{"formula": "orthorhombic MnIrPtAu", "sg": "No. 47", "xc": "r²SCAN", "remark": "not the ground state", "DOS near EF (about ±0.2 eV) [states/eV per atom]": 0.863, "average band velocity magnitude at EF [10⁵ m/s]": 3.774, "spin polarization near the Fermi level [%]": 23.00, "max. atomic spin moment ms [μB]": 4.098}
{"formula": "orthorhombic Rh3Zn", "sg": "No. 47", "xc": "r²SCAN", "DOS near EF (about ±0.2 eV) [states/eV per atom]": 1.052, "average band velocity magnitude at EF [10⁵ m/s]": 2.976, "free-carrier plasma energy averaged over all directions [eV]": 5.152, "orientation-averaged ρλ product [10⁻¹⁶ Ω m²]": 7.641}
{"formula": "rhombohedral La2PtS", "sg": "No. 166", "xc": "LDA", "DOS near EF (about ±0.2 eV) [states/eV per atom]": 0.727, "average band velocity magnitude at EF [10⁵ m/s]": 2.761}
{"formula": "VRuCo2", "sg": "P4/mmm", "xc": "SOGGA", "DOS near EF (about ±0.2 eV) [states/eV per atom]": 0.972, "average band velocity magnitude at EF [10⁵ m/s]": 3.323, "isotropic shear modulus μ (Hill approximation) [GPa]": 157.4, "modulus of elasticity (Hill average) [GPa]": 400.4, "stiffness matrix element C11 [GPa]": 414.4, "stiffness matrix element C12 [GPa]": 251.8}
{"formula": "tetragonal Ta2WNb2", "sg": "No. 107", "xc": "mBEEF", "DOS near EF (about ±0.2 eV) [states/eV per atom]": 1.148}
{"formula": "Au2AgZn", "sg": "P4/mmm", "xc": "r²SCAN", "DOS near EF (about ±0.2 eV) [states/eV per atom]": 0.264}
{"formula": "rhombohedral lanthanum digermanide", "sg": "No. 166", "xc": "SCAN", "DOS near EF (about ±0.2 eV) [states/eV per atom]": 0.578, "average band velocity magnitude at EF [10⁵ m/s]": 4.747}
{"formula": "rhombohedral hafnium(IV) telluride", "sg": "No. 166", "xc": "LDA", "DOS near EF (about ±0.2 eV) [states/eV per atom]": 0.276}
{"formula": "Y2Fe4SnSi3", "sg": "Amm2", "xc": "GGA-PBEsol", "remark": "doubtful: it relaxed to a cell whose proportions differ from the given one's by over 8%", "DOS near EF (about ±0.2 eV) [states/eV per atom]": 0.987, "spin polarization near the Fermi level [%]": -32.65, "isotropic shear modulus μ (Hill approximation) [GPa]": 54.73, "modulus of elasticity (Hill average) [GPa]": 145.5, "max. atomic spin moment ms [μB]": 0.328, "ν_VRH": 0.329}
{"formula": "tetragonal VPdNi2Ge2", "sg": "No. 99", "case": "at a pressure of 15 GPa", "xc": "HISS", "DOS near EF (about ±0.2 eV) [states/eV per atom]": 0.379}
{"formula": "monoclinic WGeSi", "sg": "No. 12", "xc": "HSE", "DOS near EF (about ±0.2 eV) [states/eV per atom]": 0.067}
{"formula": "orthorhombic Cd6PtAg", "sg": "No. 38", "xc": "r²SCAN", "DOS near EF (about ±0.2 eV) [states/eV per atom]": 0.303}
{"formula": "A15 Nb3Si", "sg": "No. 223", "xc": "WC", "DOS near EF (about ±0.2 eV) [states/eV per atom]": 1.337}
{"formula": "tetragonal NbTi3Ge2", "sg": "No. 107", "xc": "optB88-vdW", "DOS near EF (about ±0.2 eV) [states/eV per atom]": 0.787}
{"formula": "CrNi", "sg": "P4/mmm", "xc": "HISS", "DOS near EF (about ±0.2 eV) [states/eV per atom]": 0.469, "average band velocity magnitude at EF [10⁵ m/s]": 5.879}
{"formula": "tetragonal ZrIn2Zn", "sg": "No. 139", "xc": "TPSS", "DOS near EF (about ±0.2 eV) [states/eV per atom]": 0.690, "average band velocity magnitude at EF [10⁵ m/s]": 4.724}
{"formula": "orthorhombic Hf3TaN4", "sg": "No. 25", "case": "uniaxial strain ∥ [100]: +2.25%", "xc": "LDA", "DOS near EF (about ±0.2 eV) [states/eV per atom]": 0.315}
{"formula": "tetragonal Ti2Ag", "sg": "No. 139", "xc": "HSE", "DOS near EF (about ±0.2 eV) [states/eV per atom]": 0.382, "average band velocity magnitude at EF [10⁵ m/s]": 5.270}
{"formula": "rhombohedral InBPSb", "sg": "No. 160", "xc": "HISS", "DOS near EF (about ±0.2 eV) [states/eV per atom]": 0.183}
{"formula": "orthorhombic Ru2PtNi", "sg": "No. 65", "case": "(100) plane strained biaxially by +2.4%, remaining dimensions unchanged", "xc": "AM05", "DOS near EF (about ±0.2 eV) [states/eV per atom]": 1.591, "average band velocity magnitude at EF [10⁵ m/s]": 3.323, "energy relative to the unstrained structure [meV per atom]": 29.68, "half-trace of the in-plane stress tensor (compression negative) [GPa]": 14.39}
{"formula": "orthorhombic HfAl2", "sg": "No. 65", "xc": "optB86b-vdW", "DOS near EF (about ±0.2 eV) [states/eV per atom]": 0.324}
{"formula": "tetragonal TiVGe", "sg": "No. 129", "xc": "GGA-PBEsol", "DOS near EF (about ±0.2 eV) [states/eV per atom]": 0.539, "stiffness matrix element C11 [GPa]": 188.0, "stiffness matrix element C12 [GPa]": 196.7, "stiffness matrix element C13 [GPa]": 93.85, "stiffness matrix element C33 [GPa]": 335.8, "stiffness matrix element C44 [GPa]": 91.47}
{"formula": "tetragonal CuZr2As3", "sg": "No. 115", "xc": "r2SCAN+SOC", "DOS near EF (about ±0.2 eV) [states/eV per atom]": 0.340}
{"formula": "LaPdSn", "sg": "P-6m2", "xc": "optB88-vdW", "DOS near EF (about ±0.2 eV) [states/eV per atom]": 0.463, "average band velocity magnitude at EF [10⁵ m/s]": 4.646}